Calculated properties

Formula	Symmetry	System	Functional	Result	experimental value
Zn2RhGd3	P4/mmm, no. 123	-	r²SCAN	lowest q = 0 optical phonon frequency ν_opt (minus sign if imaginary) 45.71 cm^-1	-
WV4Ti	F-43m, no. 216	-2% biaxial strain in the (001) plane	PBEsol	lowest q = 0 optical phonon frequency ν_opt (minus sign if imaginary) 154.1 cm^-1	-
c-BN	-	+4.5% shear strain between [110] and [001]	CHGNet 0.3.0+D3(BJ) (machine-learned potential)	lowest q = 0 optical phonon frequency ν_opt (minus sign if imaginary) 690.2 cm^-1	-
ordered Ge0.1Sn0.9	R3m, no. 160	+3% biaxial strain in the (0001) plane	GFN1-xTB (tight binding)	lowest q = 0 optical phonon frequency ν_opt (minus sign if imaginary) 23.54 cm^-1	-
ordered In0.25Ga0.5Al0.25P	I-42m, no. 121	-	PBEsol	lowest q = 0 optical phonon frequency ν_opt (minus sign if imaginary) 86.46 cm^-1	-
BeCaF4	I41/a, no. 88	+3.6% shear strain between [110] and [001]	PBEsol	lowest q = 0 optical phonon frequency ν_opt (minus sign if imaginary) 139.5 cm^-1; relative permittivity ε_r (electronic contribution, averaged over directions) 2.255; directionally averaged long-wavelength refractive index 1.502	unstrained BeCaF4 (I41/amd): refractive index = 1.388 (at 589 nm, least principal value)
ordered Mg0.25Cd0.5Hg0.25S	Pm, no. 6	-1.2% uniaxial strain along [001]	PBEsol	lowest q = 0 optical phonon frequency ν_opt (minus sign if imaginary) 29.92 cm^-1	-
TaSe2	R-3m, no. 166	-	rVV10	lowest q = 0 optical phonon frequency ν_opt (minus sign if imaginary) 136.0 cm^-1	-
ordered SrSi0.5Ge0.5O3	Fm-3m, no. 225	-	r²SCAN	lowest q = 0 optical phonon frequency ν_opt (minus sign if imaginary) 154.3 cm^-1; relative permittivity ε_r (electronic contribution, averaged over directions) 3.909; directionally averaged long-wavelength refractive index 1.977; optical birefringence (extraordinary minus ordinary) 0.000	-
epsilon-FeSi-type NiSi	-	+1.2% uniaxial strain along [001]	PET-MAD-S 1.6 (machine-learned potential)	lowest q = 0 optical phonon frequency ν_opt (minus sign if imaginary) 96.31 cm^-1	-
Mo2CuAl9	P312	-	PBEsol	lowest q = 0 optical phonon frequency ν_opt (minus sign if imaginary) 107.7 cm^-1	-
β-AlCo	-	+3% biaxial strain in the (111) plane	HSE06	lowest q = 0 optical phonon frequency ν_opt (minus sign if imaginary) 291.3 cm^-1	-
rock-salt HfC	-	+1% biaxial strain in the (111) plane	HSE06	lowest q = 0 optical phonon frequency ν_opt (minus sign if imaginary) 399.9 cm^-1	-
AlWSe4	C2/m, no. 12	-	PET-MAD-S 1.6 (machine-learned potential)	lowest q = 0 optical phonon frequency ν_opt (minus sign if imaginary) 54.23 cm^-1	-
AlGa2N3	P3m1, no. 156	+3% uniaxial strain along [0001]	r²SCAN	lowest q = 0 optical phonon frequency ν_opt (minus sign if imaginary) 129.7 cm^-1; average κ_L at 300 K 122.2 W/(m K); κ_L perpendicular to c at 300 K 137.8 W/(m K); lattice thermal conductivity κ_L along c at 300 K 91.07 W/(m K); directionally averaged lattice thermal conductivity at 300 K without isotope scattering 134.5 W/(m K)	-
Mg2SeTe	P4/mmm	-	PET-OMat-S (machine-learned potential)	lowest q = 0 optical phonon frequency ν_opt (minus sign if imaginary) 30.45 cm^-1	-